First-principles data

We ran DFT (r2SCAN) on In1 Rh8 Y3 in R3m, #160 and found that its width of the hyperbolic frequency range is 0.00 eV and its avg. Im ε_inter for λ from 800 to 2500 nm is 58.

When Au3 Cu4 Ga4 in P1, #1 is calculated with DFT (r2SCAN), the width of the hyperbolic frequency range is 0.00 eV and the avg. Im ε_inter for λ from 800 to 2500 nm is 77.

We ran DFT (r2SCAN) on Th2Cu in I4/mcm and found that its width of the hyperbolic frequency range is 0.00 eV and its avg. Im ε_inter for λ from 800 to 2500 nm is 83.

When platinum silicide in I4/mcm, #140 is calculated with DFT (r2SCAN), the width of the hyperbolic frequency range is 0.00 eV and the avg. Im ε_inter for λ from 800 to 2500 nm is 14.

We ran DFT (r2SCAN) on Al1 Ca1 Ga2 Pt4 in R-3m, #166 and found that its width of the hyperbolic frequency range is 0.00 eV and its avg. Im ε_inter for λ from 800 to 2500 nm is 34.

When Au5 Sb1 Si1 in P4/mmm, #123 is calculated with DFT (r2SCAN), the width of the hyperbolic frequency range is 0.00 eV and the avg. Im ε_inter for λ from 800 to 2500 nm is 41.

We ran DFT (r2SCAN) on Cu3 Pd1 Sr4 in Pmm2, #25 and found that its width of the hyperbolic frequency range is 0.00 eV and its avg. Im ε_inter for λ from 800 to 2500 nm is 21.

We ran DFT (r2SCAN) on Fe1 Ga1 Sc1 in Imma, #74 and found that its width of the hyperbolic frequency range is 0.00 eV and its avg. Im ε_inter for λ from 800 to 2500 nm is 35.